Simulation summary

Formula & Space group & Theory & Result \\
\hline
ordered Sn0.1Ge0.9 & Cm, monoclinic & PBE & cell parameter a 13.72 angstrom; unit-cell parameter b 4.147 angstrom; length of lattice vector c 10.14 angstrom \\
Li3Mg3Hg2 & P-6m2, hexagonal & PBEsol & cell parameter a 6.015 angstrom; length of lattice vector c 4.818 angstrom \\